Calculated properties

PBEsol run on Si: the Si(001) surface with 1 N and 3 H added, structure 322ef9 finished: net change in energy since the start = -1.78 eV
PBEsol run on GaN: GaN with 3 F added and 1 Ga removed, in charge state +1, structure b4c29f finished: net change in energy since the start = -0.20 eV
PBEsol run on Ge: germanium with 1 As added and 2 Ge removed, in charge state +1, structure f0e230 finished: net change in energy since the start = 0.00 eV
PBEsol run on HfO2: polar orthorhombic HfO2 with 2 La and 2 H added, and 2 Hf and 1 O removed, in charge state −2, structure 983de5 finished: net change in energy since the start = -2.40 eV
r2SCAN meta-GGA run on SiC: 4H-SiC with 2 N and 1 O added, and 1 C and 1 Si removed, in charge state −1, structure fff7bb finished: net change in energy since the start = -4.16 eV
PBEsol run on Al2O3: α-Al2O3 with 1 C and 1 H added, and 1 Al and 2 O removed, in charge state +2, structure 59e8b5 finished: net change in energy since the start = -0.52 eV
PBEsol run on ZrO2: monoclinic ZrO2 with 2 O, 1 Si and 1 H added, and 1 Zr removed, in charge state −1, structure a628e2 finished: net change in energy since the start = -0.76 eV
PBEsol run on In2O3: In2O3 with 4 F added and 1 O removed, in charge state −1, structure 29b94b finished: net change in energy since the start = 0.00 eV